Computed values

With PBEsol, we obtain for InAl2C (P6_3/mmc) (under 4 GPa pressure) an average DOS within approximately ±0.2 eV of the Fermi level of 0.133 states/eV per atom. With TM, we obtain for Ta3Ni4 (I4/mmm) (uniaxially strained by -2% along [100]) an average DOS within approximately ±0.2 eV of the Fermi level of 0.508 states/eV per atom.